Simulation summary

clean AlN(10-10) with adsorbed SiH3(NiPr2) (coverage 1.08 per nm², intact) was studied in r2SCAN+rVV10 (remark: at best metastable, as a reacted form is lower in r2SCAN+rVV10), where its shortest bond from adsorbate N to surface Al equals 2.21 Å, its largest change in Si-N bond length on adsorption equals 0.077 Å, its largest change in C-N bond length on adsorption equals 0.063 Å and its largest change in Si-H bond length on adsorption equals -0.033 Å. The reaction 1/2 F2(g) → F(surface) on originally adsorbate-free Si(100) with buckled dimer rows in p(2×2) order, with 10.2 F nm⁻² added by adsorption (1.18 nm² cell) was studied in RPBE//r2SCAN+rVV10 (remark: r2SCAN+rVV10 missed its lab check on metals; a rebuilt layer, which a real surface needn't reach), where its mean reaction energy (from zero up to this coverage) equals -4.13 eV and its mean reaction energy (from 8.5 per nm² up to this coverage) equals -3.64 eV.